Calculations on Sn-doped t-HfO₂ (P42/nmc, 12.5% Sn on cation sites) (fully relaxed, single Hf₂₈Sn₄O₆₄ SQS) with r²SCAN+rVV10 (remark: not checked against measurements; the tetragonal cell is distorted, and is tetragonal only on average) yield a mean optical permittivity of 4.68.

Calculations on ScCp2Cl* + AlH₃* → ScCp2* + AlH₃Cl* on the Al/Sc-terminated Al₃Sc(111) surface with optB88-vdW//rev-vdW-DF2 (remark: the same calculation in rev-vdW-DF2 missed its lab check; a lower path, on which other bonds change too, may exist; only an estimate, as no saddle converged) yield an activation barrier from the separately adsorbed reactants of 0.74 eV.

Calculations on AlF₂I on the mixed aluminum/rhodium-terminated RhAl (110) surface with RPBE//rev-vdW-DF2 (remark: the same calculation in rev-vdW-DF2 missed its lab check on binding energies; a pose with a barely broken bond is lower; some starts fell apart, so it may be short-lived) yield a harmonic free energy of adsorption at 10 Pa (200 °C) of 0.13 eV, a harmonic free energy of adsorption at 10 Pa (300 °C) of 0.40 eV and a harmonic free energy of adsorption at 10 Pa (400 °C) of 0.68 eV.

With DFT (r2SCAN), we obtain for Mg on Ga's site in zinc-blende GaP in F-43m (charge -1) an on-site force constant of Mg (in any direction) of 8.5 eV/Å².